Calculated properties

Within SevenNet-0 (machine-learned potential), BaIrPtS₂O₄ (No. 5) (remark: doubtful: the cell and its end members may not have kept one structure) is found to have an enthalpy of mixing ΔH_mix from the P312 end members BaIrPtO₆ and BaIrPtS₆ of 111.4 meV atom⁻¹.

Within r2SCAN, BaIrPtS₄O₂ (No. 5) (remark: doubtful: the cell and its end members may not have kept one structure) is found to have an enthalpy of mixing ΔH_mix from the P312 end members BaIrPtO₆ and BaIrPtS₆ of -0.613 meV atom⁻¹.